First-principles data

(11-20)-oriented Pd2AgCuIn surface (space group R3m, no. 160), 7.2 Å film | N12 | calculated band gap: 0.0 eV
(100)-oriented Ta3Al2 surface (space group P4/mbm, no. 127), 10.4 Å film | HSE06 | calculated band gap: 0.0 eV
ScGa (space group Cmcm) | HSE06 | calculated band gap: 0.0 eV
MgPtAgGa (space group F-43m, no. 216) | HSE06 | calculated band gap: 0.0 eV
(001)-oriented Ca5Pd2 surface (space group C2/c, no. 15), 3.8 Å film | HSE06 | calculated band gap: 0.0 eV
PdAuBi6 (space group R-3) | HISS | calculated band gap: 0.0 eV
(100)-oriented orthorhombic CrB surface, 4.3 Å film | HSE06 | calculated band gap: 0.0 eV; vs experimental value: bulk CrB (orthorhombic, Bf type, Cmcm): band gap 0 eV (metallic, no gap)
TaPtSe3Te (space group Cm, no. 8), atomically thin sheet, 3 layers | LDA | calculated band gap: 0.0 eV
AgAlSe2 (space group R-3m, no. 166) | HSE06 | calculated band gap: 1.8 eV; vs experimental value: AgAlSe2 (chalcopyrite, I-42d): band gap 2.55 eV
(110)-oriented NaBaHgBi surface (space group F-43m, no. 216), 8.5 Å film | HSE06 | calculated band gap: 0.6 eV
Ti6RhCu (space group I4/mmm, no. 139) | HISS | calculated band gap: 0.0 eV
CaRuCuSi2, slab model of the (100) surface, about 8 Å thick, with Mg for the outermost Ca | HSE12s | calculated band gap: 0.0 eV
(001)-oriented Y2Pt6Al surface (space group C2/m, no. 12), 12.0 Å film | r²SCAN | calculated band gap: 0.0 eV
(001)-oriented LaSbO4 surface (space group I4_1/a, no. 88), 8.7 Å film | HSE06 | calculated band gap: 4.6 eV
(010)-oriented YSbS3 surface (space group P2_1/m, no. 11), 10.1 Å film | PBEsol | calculated band gap: 1.4 eV
LiZn2GaSe4 (space group I-42m, no. 121) | DD-PBE0 | calculated band gap: 2.7 eV